{"formula": "ZnInGaO4 (indium gallium zinc oxide)", "sg": "R3m", "case": "Al_In center, ordered structure, neutral defects at 1 × 10²⁰ cm⁻³, 300 K, RTA", "xc": "HSE06 (partly with r2SCAN force constants) + T-matrix and Boltzmann transport", "remark": "the same calculation in r2SCAN missed its lab check; the real, disordered material conducts heat much less well", "phonon mean free path (below which 50% of the heat is carried) [nm]": 160}